Calculated properties

According to MACE-MPA-0+D3(BJ) (machine-learned potential), Hf3TeS2H3Br3 [Cm, no. 8] has a G_Hill of 31.64 GPa, a Young's modulus (Voigt–Reuss–Hill average) of 80.28 GPa, a largest normal-mode wavenumber at the simulation cell's Brillouin-zone center of 1213 1/cm, a HfSHBr–HfTeHBr mixing energy (R3m endmembers as reference) of 7.624 meV per atom and a Voigt-Reuss-Hill Poisson ratio ν_VRH of 0.269.